First-principles data

Crystal & Symmetry & System & Theory & Remark & Result \\
\hline
HfCu$_{2}$Se$_{3}$ & P2$_{1}$/m & - & DFT (PBEsol) & doubtful: the gap is so narrow that the bands may be inverted & hole mass (harmonic mean over directions) 0.324 m_e \\
Ta2V3Co & R-3m & Nb substituting for V, 1 in 12 & HSE06 hybrid DFT & - & substitution energy 0.67 eV \\